- ordered NaMg<sub>0.5</sub>Cd<sub>0.5</sub> (space group P6<sub>3</sub>/mmc), under uniaxial strain of +4.5% in the [1-100] direction, other dimensions fixed: DFT (LDA) lowest zone-center optical phonon frequency (negative if imaginary) 36.86 1/cm